First-principles data

LDA gives GeSi4 (space group C2/m) (remark: doubtful: it includes the strain energy of another functional's geometry) a formation enthalpy of 0.0 eV/atom. r2SCAN predicts that In2Ga2As3Sb (space group Pmm2) has a formation enthalpy of -0.3 eV/atom. RPBE predicts that monoclinic ordered Ge₀.₅Sn₀.₅O₂ (space group C2, #5) (remark: doubtful: it includes the strain energy of another functional's geometry) has a formation enthalpy of -1.3 eV/atom. PBEsol gives trigonal SrBiSbO₆ (space group P312, #149) a formation enthalpy of -1.7 eV/atom.